DFT results

We ran DFT-HSE06 on trigonal KNaThF6 (No. 143) and found that its computed band gap is 8.9 eV. We ran DFT-r2SCAN on monoclinic KCoFeO4 (No. 9) and found that its magnetic moment is 0.0 μB/atom. When Ni4SiP3 (R3m) is calculated with the learned potential PET-OMATPES, at its own relaxed structure and not DFT's, the volume, as a learned potential alone relaxes it is 12.18 Å³ per atom, the formation energy, as a learned potential alone relaxes it is -0.118 eV per atom and the energy above rivals, as a learned potential alone relaxes it is 358 meV per atom. When HfSe2 (Pnnm) is calculated with DFT-PBE, the magnetic moment is 0.0 μB/atom.